reaction Al(Me-amd)(CH3)2* → Al(CH3)2* + Me-amd* on Ni(111), Me-amd: N,N'-dimethylacetamidinate by RPBE//rev-vdW-DF2 (remark: the reactant is unbound in this method, so this means little) => reaction barrier measured from the adsorbed reactant 0.45 eV
MoSi2(110) surface step SiHCl(a) → SiH(a) + Cl(a) (tetragonal phase, Mo/Si-terminated) by r²SCAN+rVV10//rev-vdW-DF2 (remark: the same calculation in rev-vdW-DF2 missed its lab check) => reaction barrier measured from the adsorbed reactant 0.14 eV
(CH3)2NNH2* dissociation to N(CH3)2* + NH2* on β-Mo2N(001) (Mo/N termination) by RPBE//rev-vdW-DF2 => reaction barrier measured from the adsorbed reactant 0.20 eV, transition-state level on the energy profile, with the gas-phase reactant as zero -0.33 eV
dissociation of adsorbed MoCl5 into adsorbed MoCl4 and Cl on Zn-precovered Mo(110) (14.3 Zn atoms per nm²), 1.12 nm² surface supercell by RPBE//rev-vdW-DF2 => reaction barrier measured from the adsorbed reactant 0.22 eV, transition-state level on the energy profile, with the gas-phase reactant as zero -1.06 eV
SiCH2CHCH2* dissociation to CH2CHCH2* + Si* on Ni-terminated δ-Ni2Si(100) (cell axes ordered b < a < c) by rev-vdW-DF2 (remark: this method missed its lab check) => reaction barrier measured from the adsorbed reactant 0.97 eV
the reaction Al(CH3)2ClI* → Al(CH3)2I* + Cl* on Al-terminated Al3Ta(110) by optB88-vdW//rev-vdW-DF2 (remark: the same calculation in rev-vdW-DF2 missed its lab check; an earlier saddle may be higher) => reaction barrier measured from the adsorbed reactant 0.55 eV
the reaction COOH* → CO* + OH* on Si-terminated PtSi(011) (axes b < a < c) by r²SCAN+rVV10//rev-vdW-DF2 (remark: the same calculation in rev-vdW-DF2 missed its lab check) => reaction barrier measured from the adsorbed reactant 0.66 eV
dissociation of adsorbed BF2 into adsorbed BF and F on Ir(211) by rev-vdW-DF2 (remark: this method missed its lab check) => reaction barrier measured from the adsorbed reactant 0.85 eV
reaction Co(acac)* → Co* + acac* on Si-terminated CoSi2(111), acac: acetylacetonate by RPBE//rev-vdW-DF2 (remark: the barrier may be too low, as DFT didn't follow the whole path) => reaction barrier measured from the adsorbed reactant 0.36 eV
the reaction CH3C(C)CHC* → CH2C(C)CHC* + H* on Ru(0001) by RPBE//rev-vdW-DF2 => reaction barrier measured from the adsorbed reactant 1.00 eV
W(CH2)* → W* + CH2* on Si-terminated WSi2(112) in its tetragonal structure by rev-vdW-DF2 (remark: this method missed its lab check) => reaction barrier measured from the adsorbed reactant 1.32 eV
surface reaction Al(C2H5)F_ads → Al(C2H5)_ads + F_ads on IrAl(110), Al/Ir termination by r²SCAN+rVV10//rev-vdW-DF2 (remark: the same calculation in rev-vdW-DF2 missed its lab check) => reaction barrier measured from the adsorbed reactant 1.04 eV
decomposition of adsorbed HN(CH3)2 to adsorbed N(CH3)2 and adsorbed H on silicon-terminated HfSi(210) (indexed with b < c < a) by optB88-vdW//rev-vdW-DF2 (remark: the same calculation in rev-vdW-DF2 missed its lab check) => reaction barrier measured from the adsorbed reactant 1.12 eV, transition-state level on the energy profile, with the gas-phase reactant as zero -0.48 eV
CHNH* ⟶ HCN* + H* at the Al-terminated (110) facet of γ-phase TiAl by rev-vdW-DF2 (remark: this method missed its lab check) => reaction barrier measured from the adsorbed reactant 0.45 eV
surface reaction cyclo[CH2CH2CH2CH2CH2CH](ads) → cyclo[CH2CH2CH2CH2CHCH](ads) + H(ads) on Cu(111) by RPBE//rev-vdW-DF2 => reaction barrier measured from the adsorbed reactant 0.88 eV
dissociation of adsorbed CH2CC into adsorbed CHCC and H on W(110) by rev-vdW-DF2 (remark: this method missed its lab check) => reaction barrier measured from the adsorbed reactant 0.80 eV
reaction Ta(Cp)* → Ta* + (Cp)* on N-terminated ε-TaN(10-11) by rev-vdW-DF2 (remark: this method missed its lab check; the saddle has no imaginary mode on a rigid slab) => reaction barrier measured from the adsorbed reactant 3.01 eV
CH2C(CH2)NH2(ads) → CH2C(CH2)NH(ads) + H(ads) on Si-terminated NiSi2(111) by optB88-vdW//rev-vdW-DF2 (remark: the same calculation in rev-vdW-DF2 missed its lab check) => reaction barrier measured from the adsorbed reactant 0.77 eV
reaction ZrCpCl2* → ZrCl2* + (Cp)* on Si-terminated ZrSi2(021) (axes c < a < b) by rev-vdW-DF2 (remark: this method missed its lab check; close to its periodic image, so may depend on the cell's size; the barrier may be too low, as DFT didn't follow the whole path; a much lower path may exist) => reaction barrier measured from the adsorbed reactant 2.03 eV
reaction Al(dmap)(CH3)2* → Al(dmap)(CH3)* + CH3* on Al-terminated θ-CuAl2(001), dmap: 1-dimethylamino-2-propoxide by optB88-vdW//rev-vdW-DF2 (remark: the same calculation in rev-vdW-DF2 missed its lab check) => reaction barrier measured from the adsorbed reactant 0.39 eV, transition-state level on the energy profile, with the gas-phase reactant as zero -1.38 eV
SiF2CH3* dissociation into CH3* and SiF2* on the Ni/Si-terminated NiSi(111) surface by rev-vdW-DF2 (remark: this method missed its lab check; a stray imaginary mode, so a lower structure may lie near) => reaction barrier measured from the adsorbed reactant 0.89 eV
surface reaction AlH2(CH3)_ads → AlH(CH3)_ads + H_ads on Al3Sc(111), Al/Sc termination by RPBE//rev-vdW-DF2 (remark: the top lies below the separated reactants or products) => reaction barrier measured from the adsorbed reactant -0.01 eV, transition-state level on the energy profile, with the gas-phase reactant as zero -1.42 eV
Al(C2H5)2F* dissociation into Al(C2H5)F* and C2H5* on the Al/Rh-terminated RhAl(110) surface by rev-vdW-DF2 (remark: this method missed its lab check) => reaction barrier measured from the adsorbed reactant 0.15 eV, transition-state level on the energy profile, with the gas-phase reactant as zero -1.75 eV
elementary step *SiH3OC(CH3)(CHC(CH3)(O)) → *acac + *SiH3 over RuSi(110) (CsCl-type, Ru/Si-terminated), acac: acetylacetonate by RPBE//rev-vdW-DF2 (remark: a lower, chelated state may have been missed; it probably has a faster way to split) => reaction barrier measured from the adsorbed reactant 0.96 eV